DFT results

Crystal	Case	Theory	E_elec(S = 1/2) − E_elec(S = 3/2) [eV]
gaseous Mo(NCMe)2⁻	quartet, anion of: bis(acetonitrile)molybdenum	r2SCAN-D4//ωB97X-D3(BJ)	0.18